Calculated properties

Within DFT-r2SCAN, Sr6Cu2AuBi3 (Immm) is found to have a theoretical bandgap energy of 0.36 eV.
Within optB88-vdW, VIr2Rh (P4/mmm) is found to have a mean atomic volume of 14.0 Å^3/atom.
Within WC, Hg7Cu (Fmmm) (remark: doubtful: it relaxed to a cell whose proportions differ from the given one's by over 8%) is found to have a formation energy of 0.00 eV atom⁻¹.
BaAs2Sb (C2/m) was studied in DFT-r2SCAN (remark: without LO-TO splitting), where its top zone-centre optical mode equals 235 cm-1.